Calculated properties

According to r²SCAN, Cu₁₅Rh₂Y₂ [R3̄m] has a plasma frequency of 3.59 eV, a rms Fermi velocity of 3.87 ×10⁵ m/s, a resistivity times mean free path of 16.7 ×10⁻¹⁶ Ω m², a lowest plasma frequency of 3.39 eV, a highest plasma frequency of 3.96 eV and a resistivity times mean free path along best axis of 14.7 ×10⁻¹⁶ Ω m².